First-principles data

With r²SCAN and r²SCAN+rVV10, we obtain for tetragonal Ba₂Ca₂OP₂ (I4/mmm, #139) a maximum polar-mode LO frequency ωLO of 411 cm^-1. With r²SCAN and HSE06, we obtain for monoclinic Ba₂CaCuF₁₄Ga₂ (C2/c, #15) a maximum polar-mode LO frequency ωLO of 588 cm^-1. With r2SCAN, we obtain for cubic InIrMgZr (F-43m, #216) a maximum polar-mode LO frequency ωLO of 300 cm^-1. With r²SCAN+U and HSE06, we obtain for h-InMnO₃ (P6₃cm, #185) a maximum polar-mode LO frequency ωLO of 739 cm^-1. With r2SCAN, we obtain for Cu2MgSiTeSe3 (Cm) a maximum polar-mode LO frequency ωLO of 414 cm^-1. Calculations on CaSnVO5 (C2/c) with r²SCAN+U and HSE06 (remark: has imaginary modes) yield a maximum polar-mode LO frequency ωLO of 854 cm^-1. Calculations on monoclinic Cd₂HgS₃ (Cc, #9) with r²SCAN and r²SCAN+rVV10 yield a maximum polar-mode LO frequency ωLO of 299 cm^-1. With r2SCAN, we obtain for orthorhombic BeCdSe₂ (Pmc2₁, #26) a maximum polar-mode LO frequency ωLO of 537 cm^-1.